Calculated properties

Q: What does DFT (PBEsol) give for a neutral In vacancy in In2GaAlP4 (Amm2) (32-atom cell, from the pure elements)?
A: The formation energy is 4.14 eV.

Q: What does HSE06 hybrid DFT give for a neutral Ca-on-Mg antisite in Ca1 In1 Mg1 (No. 62) (24-atom cell, from the pure elements) (remark: doubtful: it includes the strain energy of another functional's geometry)?
A: The formation energy is 0.45 eV.

Task: estimate the DFT-LDA result for a neutral O vacancy in ScOF (Fddd) (48-atom cell, from the pure elements) (remark: doubtful: it includes the strain energy of another functional's geometry).
Answer: formation energy 7.62 eV

Task: estimate the HSE06 hybrid DFT result for a neutral F vacancy (next to 1 Cs and 5 Rb) in CsRb4F5 (C2/m) (30-atom cell, from the pure elements).
Answer: formation energy 6.20 eV

Q: What does SCAN give for a neutral Zr vacancy in Zr3Ti3GeSi2 (P31m) (27-atom cell, from the pure elements) (remark: doubtful: it includes the strain energy of another functional's geometry)?
A: The formation energy is 4.64 eV.

Task: estimate the r2SCAN+rVV10 result for the neutral Br self-interstitial in Br4 Cs3 Rb1 (No. 139) (32-atom cell, from the pure elements).
Answer: formation energy 0.67 eV

Task: estimate the DFT (PBEsol) result for a neutral Pb vacancy in Zr5Pb3P (P63/mcm) (36-atom cell, from the pure elements).
Answer: formation energy 3.30 eV

Task: estimate the HSE06 hybrid DFT result for a neutral Mo vacancy defect in Mo2 Ta3 W4 (No. 164) (36-atom cell, from the pure elements) (remark: doubtful: it includes the strain energy of another functional's geometry).
Answer: formation energy 5.81 eV